r2SCAN run on Cu2ZnSnSe3Te (Cm), P atom occupying a Te lattice site, 1 in 4 finished: mean density of states in a window of roughly ±0.4 eV centred on EF = 0.279 states/eV per atom